First-principles data

Task: estimate the HSE06 result for InBi₂O₄F (C2/m, monoclinic) (+1.6% biaxial strain in the (001) plane).
Answer: strong-absorption onset (α = 10 μm⁻¹) 4.358 eV, reflectivity at 589 nm 15.72 %, index of refraction at 589 nm 2.314, optical extinction coefficient at a wavelength of 589 nm 0.000, index of refraction at 193 nm 2.341 and optical extinction coefficient at a wavelength of 193 nm 1.421

Task: estimate the mTASK result for SbOBr (P4/nmm, tetragonal).
Answer: strong-absorption onset (α = 10 μm⁻¹) 4.066 eV, reflectivity at 589 nm 17.61 %, index of refraction at 589 nm 2.446, optical extinction coefficient at a wavelength of 589 nm 0.000, index of refraction at 193 nm 2.681 and optical extinction coefficient at a wavelength of 193 nm 1.927

Task: estimate the r2SCANh result for Sn2MgO3 (Pmn21) (+1% biaxial strain in the (001) plane).
Answer: strong-absorption onset (α = 10 μm⁻¹) 2.555 eV, reflectivity at 589 nm 19.16 %, index of refraction at 589 nm 2.557, optical extinction coefficient at a wavelength of 589 nm 0.000, index of refraction at 193 nm 1.644 and optical extinction coefficient at a wavelength of 193 nm 0.892

Q: What does r2SCAN+D3(BJ) give for Zr₂Ti₂S₇Se (P3m1, trigonal)?
A: The strong-absorption onset (α = 10 μm⁻¹) is 1.438 eV, the reflectivity at 589 nm is 42.25 %, the index of refraction at 589 nm is 3.745, the optical extinction coefficient at a wavelength of 589 nm is 1.850, the index of refraction at 193 nm is 1.825 and the optical extinction coefficient at a wavelength of 193 nm is 1.891.

Q: What does rev-vdW-DF2 give for PtGe₂O₄ (P2₁/c, monoclinic)?
A: The strong-absorption onset (α = 10 μm⁻¹) is 1.713 eV, the reflectivity at 589 nm is 27.65 %, the index of refraction at 589 nm is 2.978, the optical extinction coefficient at a wavelength of 589 nm is 0.801, the index of refraction at 193 nm is 2.021 and the optical extinction coefficient at a wavelength of 193 nm is 1.554.

Q: What does PBEsol give for Cu₂YbBaSe₂F₂ (P4mm, tetragonal) (on the lattice of BaEuCu2Se2F2) (remark: doubtful: the pseudopotential, basis or grid may have caused an error)?
A: The strong-absorption onset (α = 10 μm⁻¹) is 2.677 eV.

Q: What does r2SCAN give for SnLi₄SiS₆ (P1, triclinic) (+4.5% uniaxial strain along [100])?
A: The strong-absorption onset (α = 10 μm⁻¹) is 3.025 eV, the reflectivity at 589 nm is 16.05 %, the index of refraction at 589 nm is 2.337, the optical extinction coefficient at a wavelength of 589 nm is 0.000, the index of refraction at 193 nm is 2.414 and the optical extinction coefficient at a wavelength of 193 nm is 1.230.

Task: estimate the HSE06 result for Na2YAsO4 (P2/m).
Answer: strong-absorption onset (α = 10 μm⁻¹) 4.463 eV, reflectivity at 589 nm 14.35 %, index of refraction at 589 nm 2.220, optical extinction coefficient at a wavelength of 589 nm 0.000, index of refraction at 193 nm 2.024 and optical extinction coefficient at a wavelength of 193 nm 0.898

Task: estimate the HSE06 result for AlGa₃In₄Sb₈ (P4̄m2, tetragonal).
Answer: strong-absorption onset (α = 10 μm⁻¹) 1.775 eV, reflectivity at 589 nm 40.61 %, index of refraction at 589 nm 4.322 and optical extinction coefficient at a wavelength of 193 nm 2.517

Task: estimate the PBEsol result for Sc₂S₃ (Fddd, orthorhombic).
Answer: strong-absorption onset (α = 10 μm⁻¹) 2.017 eV, reflectivity at 589 nm 39.40 %, index of refraction at 589 nm 4.248, optical extinction coefficient at a wavelength of 589 nm 0.707, index of refraction at 193 nm 1.790 and optical extinction coefficient at a wavelength of 193 nm 1.741

Task: estimate the HSE06 result for TiBi₂CaO₆ (R3, rhombohedral).
Answer: strong-absorption onset (α = 10 μm⁻¹) 4.098 eV, reflectivity at 589 nm 17.14 %, index of refraction at 589 nm 2.413, optical extinction coefficient at a wavelength of 589 nm 0.000, index of refraction at 193 nm 2.406 and optical extinction coefficient at a wavelength of 193 nm 1.429

Task: estimate the GW (G₀W₀@HSE06) result for SiC2N4 (Pn-3m) (+3.6% biaxial strain in the (111) plane).
Answer: strong-absorption onset (α = 10 μm⁻¹) 7.738 eV, reflectivity at 589 nm 4.410 %, index of refraction at 589 nm 1.532, optical extinction coefficient at a wavelength of 589 nm 0.000, index of refraction at 193 nm 1.790 and optical extinction coefficient at a wavelength of 193 nm 0.000

Q: What does HSE06 give for Ta₂InYO₈ (P2, monoclinic) (on the lattice of LaYTa2O8)?
A: The strong-absorption onset (α = 10 μm⁻¹) is 5.205 eV, the reflectivity at 589 nm is 12.41 %, the index of refraction at 589 nm is 2.088, the optical extinction coefficient at a wavelength of 589 nm is 0.000, the index of refraction at 193 nm is 2.914 and the optical extinction coefficient at a wavelength of 193 nm is 0.918.

Measurements on Ta2O5 (phase not stated) find a refractive index of 2.24 (single crystal, at 514.5 nm).
Q: What does HSE06 give for Ta₂O₅ (C2/m, monoclinic)?
A: The strong-absorption onset (α = 10 μm⁻¹) is 5.222 eV, the reflectivity at 589 nm is 8.608 %, the index of refraction at 589 nm is 1.830, the optical extinction coefficient at a wavelength of 589 nm is 0.000 and the index of refraction at 193 nm is 2.079.

Q: What does r2SCAN give for Ca₅B₃O₉F (Cm, monoclinic)?
A: The strong-absorption onset (α = 10 μm⁻¹) is 6.848 eV, the reflectivity at 589 nm is 6.661 %, the index of refraction at 589 nm is 1.696, the optical extinction coefficient at a wavelength of 589 nm is 0.000, the index of refraction at 193 nm is 2.070 and the optical extinction coefficient at a wavelength of 193 nm is 0.092.

Task: estimate the PBEsol result for HgCd₂MgS₄ (I4̄2m, tetragonal) (+1.6% uniaxial strain along [100]).
Answer: strong-absorption onset (α = 10 μm⁻¹) 2.609 eV, reflectivity at 589 nm 22.37 %, index of refraction at 589 nm 2.761, optical extinction coefficient at a wavelength of 589 nm 0.288, index of refraction at 193 nm 2.105 and optical extinction coefficient at a wavelength of 193 nm 1.510

Q: What does HSE06 give for LiBSe₂ (I4̄2d, tetragonal) (-1% uniaxial strain along [001])?
A: The strong-absorption onset (α = 10 μm⁻¹) is 4.755 eV, the reflectivity at 589 nm is 17.77 %, the index of refraction at 589 nm is 2.458, the optical extinction coefficient at a wavelength of 589 nm is 0.000, the index of refraction at 193 nm is 3.142 and the optical extinction coefficient at a wavelength of 193 nm is 1.789.

Task: estimate the r2SCAN result for In₂Ba₃O₆ (I4/mmm, tetragonal).
Answer: strong-absorption onset (α = 10 μm⁻¹) 3.845 eV, reflectivity at 589 nm 16.09 %, index of refraction at 589 nm 2.285, optical extinction coefficient at a wavelength of 589 nm 0.317, index of refraction at 193 nm 2.404 and optical extinction coefficient at a wavelength of 193 nm 0.839

Q: What does HSE06 give for stillwellite-type SrBPO₅?
A: The strong-absorption onset (α = 10 μm⁻¹) is 9.362 eV, the reflectivity at 589 nm is 5.612 %, the index of refraction at 589 nm is 1.621, the optical extinction coefficient at a wavelength of 589 nm is 0.000, the index of refraction at 193 nm is 1.738 and the optical extinction coefficient at a wavelength of 193 nm is 0.000.

Task: estimate the PBEsol result for InCuSr₂O₃S (P4/nmm, tetragonal).
Answer: strong-absorption onset (α = 10 μm⁻¹) 2.723 eV, reflectivity at 589 nm 19.92 %, index of refraction at 589 nm 2.603, optical extinction coefficient at a wavelength of 589 nm 0.147, index of refraction at 193 nm 2.540 and optical extinction coefficient at a wavelength of 193 nm 1.386

Task: estimate the MS1 result for MgGa2SnN4 (Amm2).
Answer: strong-absorption onset (α = 10 μm⁻¹) 2.759 eV, reflectivity at 589 nm 19.55 %, index of refraction at 589 nm 2.547, optical extinction coefficient at a wavelength of 589 nm 0.289, index of refraction at 193 nm 2.588 and optical extinction coefficient at a wavelength of 193 nm 1.254

Q: What does HSEsol give for Li₂MgSiS₄ (I4̄2m, tetragonal) (on the lattice of MgLi2SiSe4)?
A: The strong-absorption onset (α = 10 μm⁻¹) is 4.774 eV, the reflectivity at 589 nm is 11.70 %, the index of refraction at 589 nm is 2.039, the optical extinction coefficient at a wavelength of 589 nm is 0.000, the index of refraction at 193 nm is 2.533 and the optical extinction coefficient at a wavelength of 193 nm is 1.048.

Task: estimate the r2SCAN+rVV10 result for As4Se2S3 (C2/c).
Answer: strong-absorption onset (α = 10 μm⁻¹) 1.746 eV, reflectivity at 589 nm 35.23 %, index of refraction at 589 nm 3.673, index of refraction at 193 nm 1.934 and optical extinction coefficient at a wavelength of 193 nm 1.786

Task: estimate the OFR2 result for POCl₃ (Pmn2₁, orthorhombic) (at 4.5 GPa).
Answer: strong-absorption onset (α = 10 μm⁻¹) 5.555 eV, reflectivity at 589 nm 9.194 %, index of refraction at 589 nm 1.870, optical extinction coefficient at a wavelength of 589 nm 0.000, index of refraction at 193 nm 2.289 and optical extinction coefficient at a wavelength of 193 nm 0.490